Computed values

Q: What does DFT (PBEsol) give for tetragonal PtHgSeTe (P4/mmm)?
A: The E_f is -0.01 eV atom⁻¹.